First-principles data

At the level of a collision-limit estimate on ωB97M(2)//PBE0-D3(BJ), the gas-phase reaction Cr(PF3)4 → Cr(PF3)3 + PF3 (remark: not checked against measurements; far from the other functionals; a ground state's spin is unsure) shows a log10 of the upper limit to the high-pressure-limit rate constant (s⁻¹) at 300 °C of -0.2. According to a collision-limit estimate on CCSD(T)//PBE0-D3(BJ), the gas-phase reaction NiCl2(AsH3) → NiCl2 + AsH3 (remark: not checked against measurements; the program warned about an electronic state) has a log10 of the upper limit to the high-pressure-limit rate constant (s⁻¹) at 200 °C of 9.2, a log10 of the upper limit to the high-pressure-limit rate constant (s⁻¹) at 300 °C of 10.3 and a log10 of the upper limit to the high-pressure-limit rate constant (s⁻¹) at 400 °C of 11.1. At the level of a collision-limit estimate on PBE0-D3(BJ), the gas-phase reaction GaCl3(py) → GaCl3 + pyridine (py: pyridine) (remark: not checked against measurements) shows a log10 of the upper limit to the high-pressure-limit rate constant (s⁻¹) at 200 °C of 2.3. At the level of a collision-limit estimate on PBE0-D3(BJ), the gas-phase reaction Cr(iPr-amd)3 → Cr(iPr-amd)2 + iPr-amd (iPr-amd: N,N'-diisopropylacetamidinato) (remark: not checked against measurements) shows a log10 of the upper limit to the high-pressure-limit rate constant (s⁻¹) at 300 °C of -1.8 and a log10 of the upper limit to the high-pressure-limit rate constant (s⁻¹) at 400 °C of 1.8. At the level of a collision-limit estimate on PBE0-D3(BJ), the gas-phase reaction Cr(CO)5(NH3) → Cr(CO)5 + NH3 (remark: not checked against measurements) shows a log10 of the upper limit to the high-pressure-limit rate constant (s⁻¹) at 200 °C of 4.0, a log10 of the upper limit to the high-pressure-limit rate constant (s⁻¹) at 300 °C of 6.3 and a log10 of the upper limit to the high-pressure-limit rate constant (s⁻¹) at 400 °C of 7.9. According to a collision-limit estimate on ωB97M(2)//PBE0-D3(BJ), the gas-phase reaction AlCp3 → AlCp2 + Cp (remark: not checked against measurements) has a log10 of the upper limit to the high-pressure-limit rate constant (s⁻¹) at 200 °C of -9.5, a log10 of the upper limit to the high-pressure-limit rate constant (s⁻¹) at 300 °C of -4.3 and a log10 of the upper limit to the high-pressure-limit rate constant (s⁻¹) at 400 °C of -0.6. According to a collision-limit estimate on r2SCAN-D4//PBE0-D3(BJ), the gas-phase reaction ZrCpCl3 → ZrCl3 + Cp (remark: not checked against measurements) has a log10 of the upper limit to the high-pressure-limit rate constant (s⁻¹) at 200 °C of -23.9, a log10 of the upper limit to the high-pressure-limit rate constant (s⁻¹) at 300 °C of -16.4 and a log10 of the upper limit to the high-pressure-limit rate constant (s⁻¹) at 400 °C of -11.1. At the level of a collision-limit estimate on ωB97M-V//PBE0-D3(BJ), the gas-phase reaction Ag(hfac)(PH3) → Ag(hfac) + PH3 (hfac: hexafluoroacetylacetonato) (remark: not checked against measurements) shows a log10 of the upper limit to the high-pressure-limit rate constant (s⁻¹) at 200 °C of 4.8, a log10 of the upper limit to the high-pressure-limit rate constant (s⁻¹) at 300 °C of 7.0 and a log10 of the upper limit to the high-pressure-limit rate constant (s⁻¹) at 400 °C of 8.5. According to a collision-limit estimate on CCSD(T)//PBE0-D3(BJ), the gas-phase reaction W(CO)5(NH3) → W(CO)5 + NH3 (remark: not checked against measurements) has a log10 of the upper limit to the high-pressure-limit rate constant (s⁻¹) at 200 °C of 1.9, a log10 of the upper limit to the high-pressure-limit rate constant (s⁻¹) at 300 °C of 4.6 and a log10 of the upper limit to the high-pressure-limit rate constant (s⁻¹) at 400 °C of 6.4. According to a collision-limit estimate on ωB97M-V//PBE0-D3(BJ), the gas-phase reaction [Sr(OMe)2]2 → 2 Sr(OMe)2 (remark: not checked against measurements) has a log10 of the upper limit to the high-pressure-limit rate constant (s⁻¹) at 300 °C of -2.0 and a log10 of the upper limit to the high-pressure-limit rate constant (s⁻¹) at 400 °C of 1.2. According to a collision-limit estimate on ωB97M-V//PBE0-D3(BJ), the gas-phase reaction BF3(py) → BF3 + pyridine (py: pyridine) (remark: not checked against measurements) has a log10 of the upper limit to the high-pressure-limit rate constant (s⁻¹) at 200 °C of 7.2, a log10 of the upper limit to the high-pressure-limit rate constant (s⁻¹) at 300 °C of 9.1 and a log10 of the upper limit to the high-pressure-limit rate constant (s⁻¹) at 400 °C of 10.4. According to a collision-limit estimate on ωB97M(2)//PBE0-D3(BJ), the gas-phase reaction MoCl4(NMe2) → MoCl4 + NMe2 (remark: not checked against measurements) has a log10 of the upper limit to the high-pressure-limit rate constant (s⁻¹) at 200 °C of -2.5 and a log10 of the upper limit to the high-pressure-limit rate constant (s⁻¹) at 300 °C of 1.2. According to a collision-limit estimate on ωB97M-V//PBE0-D3(BJ), the gas-phase reaction Mn(CF3)(CO)5 → Mn(CO)5 + CF3 (remark: not checked against measurements) has a log10 of the upper limit to the high-pressure-limit rate constant (s⁻¹) at 200 °C of -8.8, a log10 of the upper limit to the high-pressure-limit rate constant (s⁻¹) at 300 °C of -3.9 and a log10 of the upper limit to the high-pressure-limit rate constant (s⁻¹) at 400 °C of -0.4. According to a collision-limit estimate on ωB97M(2)//PBE0-D3(BJ), the gas-phase reaction Mg(hmds)2 → Mg(hmds) + hmds (hmds: bis(trimethylsilyl)amido) (remark: not checked against measurements) has a log10 of the upper limit to the high-pressure-limit rate constant (s⁻¹) at 200 °C of -24.7, a log10 of the upper limit to the high-pressure-limit rate constant (s⁻¹) at 300 °C of -16.8 and a log10 of the upper limit to the high-pressure-limit rate constant (s⁻¹) at 400 °C of -11.2. At the level of a collision-limit estimate on r2SCAN-D4//PBE0-D3(BJ), the gas-phase reaction Sn(SiMe3)Cl3 → SnCl3 + SiMe3 (remark: not checked against measurements) shows a log10 of the upper limit to the high-pressure-limit rate constant (s⁻¹) at 400 °C of -2.3. At the level of a collision-limit estimate on ωB97M(2)//PBE0-D3(BJ), the gas-phase reaction FeCp2 → FeCp + Cp (remark: not checked against measurements; far from the other functionals; a ground state's spin is unsure) shows a log10 of the upper limit to the high-pressure-limit rate constant (s⁻¹) at 200 °C of -45.3, a log10 of the upper limit to the high-pressure-limit rate constant (s⁻¹) at 300 °C of -33.4 and a log10 of the upper limit to the high-pressure-limit rate constant (s⁻¹) at 400 °C of -25.0. At the level of a collision-limit estimate on r2SCAN-D4//PBE0-D3(BJ), the gas-phase reaction [Lu(OMe)3]2 → 2 Lu(OMe)3 (remark: not checked against measurements) shows a log10 of the upper limit to the high-pressure-limit rate constant (s⁻¹) at 200 °C of -11.9, a log10 of the upper limit to the high-pressure-limit rate constant (s⁻¹) at 300 °C of -6.4 and a log10 of the upper limit to the high-pressure-limit rate constant (s⁻¹) at 400 °C of -2.5. At the level of a collision-limit estimate on r2SCAN-D4//PBE0-D3(BJ), the gas-phase reaction Co(triaz)3 → Co(triaz)2 + triaz (triaz: 1,3-diisopropyltriazenido) (remark: not checked against measurements; the functionals disagree widely; a ground state's spin is unsure) shows a log10 of the upper limit to the high-pressure-limit rate constant (s⁻¹) at 200 °C of -0.9, a log10 of the upper limit to the high-pressure-limit rate constant (s⁻¹) at 300 °C of 3.6 and a log10 of the upper limit to the high-pressure-limit rate constant (s⁻¹) at 400 °C of 6.7. According to a collision-limit estimate on PBE0-D3(BJ), the gas-phase reaction CuCp(NCMe) → CuCp + MeCN (NCMe: acetonitrile) (remark: not checked against measurements) has a log10 of the upper limit to the high-pressure-limit rate constant (s⁻¹) at 200 °C of 0.2, a log10 of the upper limit to the high-pressure-limit rate constant (s⁻¹) at 300 °C of 3.2 and a log10 of the upper limit to the high-pressure-limit rate constant (s⁻¹) at 400 °C of 5.3. At the level of a collision-limit estimate on CCSD(T)//PBE0-D3(BJ), the gas-phase reaction Ti(NMe2)3(O2CH) → Ti(NMe2)3 + O2CH (remark: not checked against measurements; a large T1 diagnostic; the program warned about an electronic state) shows a log10 of the upper limit to the high-pressure-limit rate constant (s⁻¹) at 200 °C of -37.1, a log10 of the upper limit to the high-pressure-limit rate constant (s⁻¹) at 300 °C of -27.3 and a log10 of the upper limit to the high-pressure-limit rate constant (s⁻¹) at 400 °C of -20.4. According to a collision-limit estimate on r2SCAN-D4//PBE0-D3(BJ), the gas-phase reaction Mo(CO)5(CNMe) → Mo(CO)5 + CNMe (CNMe: methyl isocyanide) (remark: not checked against measurements) has a log10 of the upper limit to the high-pressure-limit rate constant (s⁻¹) at 200 °C of -2.6, a log10 of the upper limit to the high-pressure-limit rate constant (s⁻¹) at 300 °C of 1.0 and a log10 of the upper limit to the high-pressure-limit rate constant (s⁻¹) at 400 °C of 3.5.